Simulation summary

PoGa₂S₄ in I4/m, #87 by DFT (PBEsol) → total (electronic + ionic) dielectric constant 13
CdAl4As4S in R3m, +1% biaxial strain in the (10-10) plane by DFT (PBEsol) (remark: doubtful) → total (electronic + ionic) dielectric constant 11
Sr₂CaO₃ in P3̄m1, #164 by DFT (PBEsol) → total (electronic + ionic) dielectric constant 18
BaMgOS in P63mc by r2SCAN+D3(BJ)-ATM → total (electronic + ionic) dielectric constant 9